r2SCAN with HSE06 band edges gives Co on Cd's site in CdCN2 [R-3m] (in equilibrium with the phases into which the crystal would decompose) a defect formation energy at mid-gap of 0.82 eV.
DFT (r2SCAN) predicts that Rh2AuSn4 [R-3m] has a gold electric field gradient (Vzz) of -29.6 ×10²¹ V/m², an Au quadrupolar asymmetry parameter ηQ of 0.00, an absolute value of eQV_zz/h at the gold nucleus of 391 MHz and a highest zero-field quadrupole resonance frequency of the Au nuclei of 196 MHz.
r2SCAN with HSE06 band edges gives interstitial Ba in tetragonal BaTiO3 [P4mm] (in the growth that favours it most) (remark: By its imaginary polar vibration the perfect crystal would distort at 0 K, and these numbers are for the undistorted form) an energy of formation for net charge +2 with the electron chemical potential at the VBM of 2.15 eV, an energy of formation for net charge +1 with the electron chemical potential at the VBM of 5.46 eV and an energy of formation for net charge 0 with the electron chemical potential at the VBM of 8.77 eV.
r2SCAN+rVV10 gives Sr5SbP2 [I4/mcm] a formation energy per atom of -1.25 eV atom⁻¹.
r2SCAN+U+rVV10 gives FeIrCl6 [P-31c] an iridium electric field gradient (Vzz) of 0.22 ×10²¹ V/m², an Ir quadrupolar asymmetry parameter ηQ of 0.00, an absolute value of eQV_zz/h at the iridium nucleus of 4.25 MHz and a highest zero-field quadrupole resonance frequency of the Ir nuclei of 2.12 MHz.
r2SCAN + SOC gives MoFeRhPt [I-4m2] a Mo orbital magnetic moment (spin quantization axis along c) of 0.016 μ_B, a Fe orbital magnetic moment (spin quantization axis along c) of 0.056 μ_B, a Rh orbital magnetic moment (spin quantization axis along c) of 0.004 μ_B, a Mo orbital moment for magnetization along the a axis of 0.005 μ_B and a Fe orbital moment for magnetization along the a axis of 0.060 μ_B.
HSE06 + SOC predicts that BaAl2Te4 [P4/nbm] has a S_undoped(900 K) of -576 uV/K.
r2SCAN+U gives BiNiIrO6 [P42nm] an iridium electric field gradient (Vzz) of 19.5 ×10²¹ V/m², an Ir quadrupolar asymmetry parameter ηQ of 0.22, an absolute value of eQV_zz/h at the iridium nucleus of 385 MHz and a highest zero-field quadrupole resonance frequency of the Ir nuclei of 194 MHz.